Calculated properties

[r²SCAN+U shifted to the HSE06 gap] CrMg30O32Ti (space group P4/mmm): refractive index in the long-wavelength limit = 1.74, high-frequency relative permittivity = 3.03, RI at 589 nm = 1.76, long-wavelength refractive-index anisotropy = 0.003, Δn(589 nm) = 0.004, direct absorption onset at α = 1 μm⁻¹ = 3.49 eV
[r²SCAN+rVV10 shifted to the HSE06 gap] AuBr2ClK4 (space group P2/m): refractive index in the long-wavelength limit = 1.76, high-frequency relative permittivity = 3.09, RI at 589 nm = 1.82, long-wavelength refractive-index anisotropy = 0.021, Δn(589 nm) = 0.036, ν_d = 16
[r²SCAN+rVV10 shifted to the HSE06 gap] BiBr8NaSn2 (space group P2/m): refractive index in the long-wavelength limit = 2.27, high-frequency relative permittivity = 5.15, RI at 589 nm = 2.48, long-wavelength refractive-index anisotropy = 0.052, Δn(589 nm) = 0.140, direct absorption onset at α = 1 μm⁻¹ = 2.76 eV
[r²SCAN+U shifted to the HSE06 gap] NiO6Pt3 (space group Cmmm): refractive index in the long-wavelength limit = 3.13, high-frequency relative permittivity = 9.78, RI at 589 nm = 3.10, long-wavelength refractive-index anisotropy = 0.544, Δn(589 nm) = 0.579, direct absorption onset at α = 1 μm⁻¹ = 1.22 eV